Calculated properties

* Cs₂SnI₄ [No. 139]: r²SCAN+rVV10 theoretical Kane energy at the minimum direct band gap 4.32 eV
* Rb₂P₃ [No. 69]: r²SCAN+rVV10 with independent particles and r²SCAN+rVV10's gap, where absorption reaches 1 per μm photon energy at α = 1 × 10⁴ cm⁻¹ 1.41 eV
* RbB₅C [No. 6], gap: G0W0, wavelength: 1550, thickness: 500: an independent-particle absorption spectrum (r²SCAN, shifted to G0W0's gap) theoretical offset of the absorption edge above Eg 1.08 eV, real part of the complex refractive index at 1550 nm 2.42, birefringence at 1550 nm 0.023
* FeSi₄P₄ [No. 1]: r2SCAN meta-GGA (remark: without LO-TO splitting) top zone-centre optical mode 524 1/cm
* YHfTaO₆ [No. 7]: HSE06 hybrid DFT formation energy -3.42 eV/atom
* Cs₂HgF₄ [No. 139]: r²SCAN+rVV10 magnetization M 0.00 μB/atom
* Cu4SiS4 [P21/c]: r2SCAN meta-GGA average volume per atom 16.8 Å³/atom
* Zn(HCO₂)₂ [No. 44]: r2SCAN meta-GGA calculated density 2.73 g cm⁻³, energy relative to competing phases 248 meV/atom, cohesive energy Ec 4.61 eV/atom
* GaPO₄ (gallium orthophosphate) [No. 20]: at 1064 nm, r²SCAN carried to HSE06's gap by Miller's rule largest second-harmonic d coefficient for all-parallel polarisations at a fundamental wavelength of 1064 nm 0.63 pm/V, powder SHG coefficient at 1064 nm 0.46 pm/V, squared phase-matched non-linear coefficient over refractive index cubed at 1064 nm 0.00 pm²/V², maximum phase-matched d_eff at 1064 nm 0.00 pm/V
* RaSiCl₆ [No. 166]: r2SCAN meta-GGA formation energy -1.81 eV/atom
* LaNi4Ga [P-6m2]: r2SCAN meta-GGA formation energy -0.37 eV/atom
* MoS₂ (molybdenum(IV) sulfide) [No. 12]: vdW-DF-cx calculated density 5.08 g cm⁻³, energy relative to competing phases 182 meV/atom, density of states at the Fermi level 0.34 per eV per atom; vs lab value: MoS2 (hexagonal, molybdenite, P63/mmc): density = 5.06 g/cm³ (288 K)
* Rh₃PtP₂ [No. 115]: r2SCAN meta-GGA calculated density 11.01 g cm⁻³, energy relative to competing phases -1 meV/atom, cohesive energy Ec 5.55 eV/atom, density of states at the Fermi level 0.22 per eV per atom
* K₂AuSb [No. 63], temperature: 600, doping: 19: DFT (PBEsol) transport effective mass at an electron density of 10¹⁹ cm⁻³ and 600 K 0.35 mₑ, Nv*K* for 10¹⁹ electrons/cm³ at T = 600 K 1.4, doping-optimised n-type power factor along the most favourable axis at 600 K for a 10 fs scattering time 54.7 μW/(cm K²), transport effective mass at a hole density of 10¹⁹ cm⁻³ and 600 K 1.97 mₑ, Nv*K* for 10¹⁹ holes/cm³ at T = 600 K 1.7, maximum p-type power factor along the best axis at 600 K (τ = 10 fs) 45.6 μW/(cm K²)
* InNbF₆ [No. 148]: r2SCAN meta-GGA formation energy -3.02 eV/atom
* BaCd₃In₂ [No. 191], wavelength: 633, thickness: 10: PBE, for the best-conducting or the mean polarisation first plasmon energy Ep (best-conducting or mean polarisation) 8.33 eV
* Te (tellurium) [No. 139]: r²SCAN+rVV10 formation energy 0.14 eV/atom; vs lab value: Te (amorphous): formation enthalpy = 2.7 kcal/mol (298 K, relative to crystalline Te)
* KCuCdTe2 [I-4m2]: r²SCAN+rVV10 calculated density 5.44 g cm⁻³, cohesive energy Ec 2.87 eV/atom
* AgP₈I [No. 11]: r²SCAN, averaged at 300 K avg. mh* 0.34 mₑ
* CaPtSb [No. 62]: r²SCAN, for the best-conducting or the mean polarisation first plasmon energy Ep (best-conducting or mean polarisation) 13.74 eV
* MnS₂ (manganese disulfide) [No. 58]: r²SCAN+rVV10 calculated density 3.56 g cm⁻³, energy relative to competing phases 91 meV/atom, cohesive energy Ec 3.91 eV/atom; vs lab value: MnS2 (hauerite, Pa-3): density = 3.5 g/cm³
* Pt₂CuB [No. 160]: r2SCAN meta-GGA magnetization M 0.00 μB/atom
* CdI2-type manganese diiodide: r²SCAN+rVV10 electron effective mass m* 2.47 mₑ
* HfSeI [P42/mmc]: r²SCAN+rVV10 magnetization M 0.00 μB/atom